Crystal & Functional & Remark & Conduction offset (film less substrate) [eV] \\
\hline
orthorhombic LaRhO$_3$(001) on cubic PbTe(110) & r2SCAN+rVV10 with HSE06 band edges & this method missed its lab check & 0.75 \\
tetragonal CdSnAs$_2$(110) on cubic PbSe(110) & r2SCAN+rVV10 with HSE06 band edges & - & -0.03 \\